Computed values

At the r2SCAN meta-GGA level, orthorhombic TaWSi4 (No. 22) shows a total magnetic moment per atom of 0.00 μ_B/atom.
According to HSE06 hybrid DFT, cubic Cs2KGaF6 (No. 225) has a calculated minimum vertical gap between the valence and conduction bands of 8.67 eV.
At the r2SCAN meta-GGA level, orthorhombic Ta3S2 (No. 39) shows a Wulff-averaged surface energy of 0.47 J m-2, a Wulff area fraction of the main facet family of 71 %, a particle flatness (Wulff model) of 3.88, an elongation of the equilibrium crystal shape of 1.89, a sphericity of the equilibrium crystal shape of 0.58 and an energy of formation of a 5 nm nanocrystal of -0.768 eV/atom.
According to r2SCAN meta-GGA, a (311) slab of double perovskite Ba2YSbO6 (remark: may be polar) has a specific surface energy of 1.50 J m-2.
According to r2SCAN meta-GGA, a (110) slab of cubic OsAl12 (No. 204) (a different cut) has a specific surface energy of 1.30 J m-2.
At the r2SCAN level, GaAs with 10^16.7 magnesium dopant atoms per cubic centimetre, synthesized at 900 °C with the anion share set to 0.6 shows a log10 of the p-type carrier density in 1/cm³ of 16.69, an acceptor ionization energy of 0.0208 eV, a log₁₀ of the concentration of compensating charges in cm⁻³ of 13.37 and a dopant chemical potential relative to saturation of -1.06 eV.
According to rev-vdW-DF2, hexagonal bismuth tellurochloride (No. 186) has an average volume per atom of 33.1 Å³ per atom.
According to r2SCAN meta-GGA, orthorhombic AcRhZn (No. 62) has a formation energy per atom of -0.62 eV/atom.
At the r2SCAN meta-GGA level, orthorhombic Pd2PtZn3 (No. 65) shows a mass density of 11.95 g/cm³, an E_hull (compound itself excluded from the hull) of 0 meV atom⁻¹, a cohesion energy of 3.66 eV/atom and a total DOS at the Fermi energy of 0.20 per eV per atom.
According to r2SCAN+rVV10, YCCl (C2/m) has an average volume per atom of 19.7 Å³ per atom.
According to r2SCAN meta-GGA, LiTiO(PO4) (P21/c) has an electronic contribution to the dielectric constant from r2SCAN of 3.80.
According to GGA-PBE, a (011) slab of KHg2-type SrAl2 has a work function of 2.75 eV.
According to r2SCAN+rVV10, a (001) slab of triclinic CsInHf2O6 (No. 2) (a different cut) (remark: may be polar) has a specific surface energy of 1.30 J m-2.
According to r2SCAN+rVV10, smithsonite (ZnCO3) (R-3c) has a formation energy per atom of -1.62 eV/atom. When ZnCO3 (R-3c) is measured, the formation enthalpy is -1.6848 eV/atom (smithsonite, 298.15 K).
At the r2SCAN+rVV10 level, a (221) slab of cubic SrPd3H (No. 221) shows a specific surface energy of 1.08 J m-2.
At the learned potential, on a structure that it relaxed and DFT didn't level, a (010) slab of orthorhombic YNiGa2 (No. 63) shows a nitrogen adatom adsorption energy Ead predicted by an ML potential on its own relaxed structure of -0.84 eV.